First-principles data

an SnS-type monolayer of SnGeSeTe (Ge and Se above, Sn and Te below), relaxed from a polar start by r2SCAN+rVV10 (remark: not checked against measurements; another form is lower than the polar one) → Z_eff per metal atom over its polar displacement 4.8 e
Janus monolayer SnGeS2 of SnS type with Ge–S in the top sublayer and Sn–S in the bottom sublayer, relaxed from a polar initial structure by GGA-PBEsol (remark: not checked against measurements) → Z_eff per metal atom over its polar displacement 4.6 e